formula & space group & system & theory & remark & result \\
\hline
hydroxylated α-cristobalite SiO$_{2}$(101) (single silanols, 4.9 OH/nm²) & - & band of the Si-O stretch of OH bonded to Hf and Si (one mode per cell) at the reacting site after the step O-Hf(OMe)3* + H2S → O-Hf(OMe)2(SH)* + MeOH (earlier: Hf(OMe)4 monomer binds at O-H and loses OMe as MeOH), 1.6 nm² cell & rev-vdW-DF2 & such values missed their lab check in r2SCAN+rVV10; the product may have lower forms; less sure, as it couples to atoms that were held & vibrational frequency in the harmonic approximation 806 cm^-1 \\
(100) silicon with a 2×1 dimer reconstruction and every dimer atom singly F-terminated & - & etch step F2(g) → F (on a further Si) + F (on the site's neighbour Ge and the site's own Si), with the surface's Ge-Si (the named bond) parted (the first reaction of F2 near the Si-Ge back bond of (*Ge)2(*GeF)SiF; Ge in place of three of the site's Si neighbours), 1.18 nm² cell & r2SCAN+rVV10 & - & change Δp in the outward component of the cell's electric dipole moment from the starting surface to the final state with products adsorbed -0.05 e Å \\
bare Mo(110) surface & - & C atom (bonded to O and Cr, and to 3 Mo of the surface; one of 3 alike) of intact adsorbed Cr(CO)6, coverage 0.89 per nm² & r2SCAN ΔSCF on r2SCAN+rVV10 geometries & its lab check passed, but had no case like this & BE(C 1s) relative to the Fermi edge with single-line experimental calibration 284.55 eV \\
α-Al$_{2}$O$_{3}$ & R$\bar{3}$c, no. 167 & Ca$_{\mathrm{Al}}$-C$_{\mathrm{Al}}$, charge -1, spin 1/2, about C1 symmetry, nucleus: Al with 6 O at 1.80 to 2.10 Å, 3.16 Å from the atom with the most spin & DD-PBE0 on HSE06 geometries & - & quadrupole coupling constant C$_{Q}$(²⁷Al) 5.59 MHz; spin density integrated over the atom's Voronoi cell 0.007 electrons \\
monoclinic ZrO$_{2}$ & - & F$_{\mathrm{O}}$-F$_{\mathrm{O}}$, charge +1, spin 1/2, on the O site with 3 Zr at a mean 2.09 Å and the O site with 3 Zr at a mean 2.09 Å, about C1 symmetry, nucleus: F with 3 Zr at 2.15 to 2.29 Å, part of the defect, 2.21 Å from the atom with the most spin & HSE06 & - & spin density integrated over the atom's Voronoi cell 0.046 electrons; p-orbital spin population in the atom's PAW sphere 0.007 electrons \\
an extra Hf atom in amorphous InGaZnO4 & - & Fermi level at mid-gap & r2SCAN & not checked against measurements; a learned potential made the glass; the cell was lower at charge +3, which isn't counted & lowest-energy charge state 4 e \\
decomposition of adsorbed HCl to Cl and H adatoms on Si-terminated tetragonal-phase WSi$_{2}$(112) already carrying 7.2 N adatoms per square nanometer & - & 1.24 nm² cell & r2SCAN+rVV10//rev-vdW-DF2 & the same calculation in rev-vdW-DF2 missed its lab check on clean surfaces' barriers; the saddle has no imaginary mode on a rigid slab; the surface itself rearranges; any barrier to entering the layer is left out & transition-state energy referenced to the vapor-phase reactant -0.15 eV \\
GaN & - & V$_{\mathrm{Ga}}$-Ca$_{\mathrm{Ga}}$, net spin 1 μB at charge -1 and 2 μB at charge -2, in a metastable form at charge -2 & DD-r2SCAN & one charge is never the lowest (negative U); the pair isn't bound at some charges; such values missed their lab check & vertical excitation energy from the defect level to the CBM, initial charge state -2 1.42 eV; vertical emission energy for recombination of a valence band hole with the defect in charge state -2 2.27 eV \\
aq. H$_{2}$O$_{2}$ oxidation of In(OH)$_{2}$(H$_{2}$O)-PH$_{2}$ (In-P bond, InP cluster model) & - & 4 further explicit waters, etchant at 1 mol/L, multistep oxidation & ωB97M-V/SMD//B3LYP-D4 & this method missed its lab check; probably too high, as this functional overestimates saddles with a long O-O bond; includes the metal's uptake of water; the metal may hold too few waters & electronic energy of the first transition state relative to the separated reactants (P-O forms, O-O breaks and 2 H transfers) 48.2 kJ/mol \\
amorphous Ga-Zn oxide (Ga:Zn = 1:5) & - & Zn atom (with a share of the trapped electrons; neighbours O at 1.96, 1.97 and 2.04 Å; nearest metal Zn at 2.51 Å; 1.63 Å from the defect) at an O vacancy (charge 0; the missing O was bonded to 1 Ga and 3 Zn; nearest metals Zn at 1.5 Å, Zn at 1.6 Å, Zn at 1.6 Å, Ga at 2.6 Å and Zn at 3.2 Å) & r2SCAN ΔSCF & not checked against measurements; a learned potential made the glass & ΔBE(Zn 2p) relative to the Zn mean in the defect-free film -0.32 eV \\
bare (110) facet of InP & - & etch step ClF3(g) → ClF2 (on 2 In) + F (on 1 P) (ClF3 breaking its Cl-F bond), 1.47 nm² cell & RPBE//r2SCAN+rVV10 & not checked against measurements & energy of the product relative to the separated reactants -3.81 eV \\
a single Os adatom on Ag(111) & - & - & transition-state theory on RPBE with r2SCAN+rVV10's prefactor & the same calculation in r2SCAN+rVV10 missed its lab check on barriers; only a scale, as the barrier is under 3 kT & k$_{hop}$ per path along the easiest direction (T = 25 °C) 3.9e+11 s⁻¹; k$_{hop}$ per path along the easiest direction (T = 100 °C) 5e+11 s⁻¹; k$_{hop}$ per path along the easiest direction (T = 250 °C) 6.7e+11 s⁻¹; k$_{hop}$ per path along the easiest direction (T = 400 °C) 7.9e+11 s⁻¹ \\
Zn2SnO4 & P4122 & Ir on Sn's site & r2SCAN with HSE06 band edges & - & maximum stable charge state 2 e; minimum stable charge state -1 e \\
amorphous In-Ga-Zn oxide (In:Ga:Zn = 2:1:3) & - & O atom (bonded to 1 Ga and 3 Zn; 3.28 Å from the defect) at an O vacancy (charge 0; the missing O was bonded to 3 In; nearest metals In at 1.9 Å, In at 2.0 Å, In at 2.6 Å, Ga at 2.7 Å and Ga at 3.2 Å) & LAK on r2SCAN geometries & such values missed their lab check; a learned potential made the glass; the sign means little, as η is near 1 & NQCC C_Q for ¹⁷O 1.33 MHz \\
AlN & - & point defect Cr$_{\mathrm{Al}}$, charge -1, spin 2, about C3v symmetry, nucleus: Al with 4 N at 1.86 to 1.91 Å, 3.08 Å from the atom with the most spin, mean of 3 alike & r2SCAN on HSE06 geometries & - & quadrupole coupling constant C$_{Q}$(²⁷Al) -3.70 MHz; spin density integrated over the atom's Voronoi cell 0.011 electrons \\
a free-standing (-111) film of 6 cation layers cut from monoclinic (P21/c) Hf0.5Zr0.5O2 & - & Hf and Zr in alternate planes, with 2 H2O taken up on each face, doped with 1 Ti for Hf per 44 Å² cell, dopants in the outermost cation layer at the face with the higher vacuum level before doping & r2SCAN on r2SCAN+rVV10 geometries & the same calculation in r2SCAN+rVV10 missed its lab check & dopant segregation energy from the center of the film (negative when segregation is favored) -0.166 eV per Ti \\
GaF3(01-12) with one added GaF3 unit & - & reaction GaI3* → GaI3(g) at the added Ga atom (originally bonded to 6 F), 2.01 nm² cell & ωB97M-V//r2SCAN+rVV10 & not checked against measurements; a state may be metastable & etch product desorption energy 1.93 eV \\
rhombohedral AlF$_{3}$ & - & point defect Ba$_{\mathrm{Al}}$ & HSE06 & this charge state isn't settled & closest barium–fluorine distance, charge state -1 2.34 Å; distance of the Ba atom from the lattice site, charge -1 0.48 Å \\
amorphous InGaZnO$_{4}$ with 6.9 OH/nm² & - & band of the bend of OH bonded to Ga (mixed with the bend of OH bonded to two Zn; the higher in wavenumber of 2 such; one mode per cell) at the reacting site before the step O-H* + O-AlMe2* → (O)2AlMe* + CH4 (earlier: AlMe3 monomer binds at O-H and loses Me as CH4), 1.2 nm² cell & PBEsol & such values missed their lab check in r2SCAN+rVV10; one small patch, and a learned potential made the glass & vibrational frequency in the harmonic approximation 972 cm^-1 \\
the aqueous cleavage of the Ge-Si bond of GeH2(SiH3)-SiH3 (a cluster model of SiGe) by water & - & 1 further explicit water, in pure water, direct path with no adduct & PBE0-D3(BJ)/SMD//B3LYP-D4 & this method missed its lab check; the change with temperature is unreliable; ωB97M-V's barriers for Ge and SiGe are far above those from measured etch rates & base-10 logarithm of the per-bond Eyring rate (s⁻¹) in neat water at 80 °C -17.9; base-10 logarithm of the per-bond Eyring rate (s⁻¹) in neat water at 160 °C -13.3 \\
Al(CH3CH(CH2)CH3)2(acac) adsorbed on Al/Cu-terminated θ-CuAl2(101) & - & acac: acetylacetonate & detailed balance with unit sticking on optB88-vdW//rev-vdW-DF2 & the same calculation in rev-vdW-DF2 missed its lab check on binding energies & log10 of the desorption rate constant in s⁻¹ at 200 °C 6.0; log10 of the desorption rate constant in s⁻¹ at 300 °C 8.5; log10 of the desorption rate constant in s⁻¹ at 400 °C 10.3 \\
pristine monoclinic HfO$_{2}$(001) & - & C atom (in C4H10AlO; bonded to 3 H and C; one of 2 alike) of reacted AlMe2(OiPr) (split into C4H10AlO (on Hf and O) and CH3 (on Hf)), coverage 0.95 per nm² & r2SCAN ΔSCF on r2SCAN+rVV10 geometries & not checked against measurements; the surface is metastable, as it has a lower form; other products may be lower & ΔE$_{B}$(C 1s) vs. C bonded to 3 H and C in AlMe2(OiPr)(g) -0.01 eV; initial-state part of the C 1s shift (relative to C bonded to 3 H and C in gaseous AlMe2(OiPr)) 1.00 eV; final-state (screening) contribution to the C 1s core-level binding-energy shift relative to C bonded to 3 H and C in gaseous AlMe2(OiPr) -1.01 eV \\
gas-phase dissociative electron attachment e⁻ + TeMe(NiPr2) → Te(NiPr2) + CH3⁻ & - & - & ωB97M-V//ωB97X-D3(BJ) & not checked against measurements & thermochemical threshold at 0 K 2.00 eV \\
individual copper adatom on a two-monolayer pseudomorphic aluminum film on Ru(0001) & - & - & PBEsol & not checked against measurements; the adatom is metastable, as it's lower once it enters or rearranges the surface; the added element's arrangement is assumed & minimum activation energy for surface diffusion by hopping 0.004 eV; exchange diffusion barrier with a surface atom 0.003 eV \\